A Zn atom (bonded to 4 O; to 5 O without the defect; 3.63 Å from the defect) at interstitial H (charge -1; as H on metal; nearest metals In at 1.7 Å, Ga at 2.9 Å, In at 2.9 Å, Ga at 3.4 Å and Ga at 3.5 Å) in low-density a-InGaZnO4 (ρ = 5.53 g/cm³) was studied in LAK on r2SCAN geometries (remark: such values missed their lab check; a learned potential made the glass; usually not the lowest form at this charge; includes a lasting rearrangement of the glass), where its ⁶⁷Zn C_Q equals -17.2 MHz.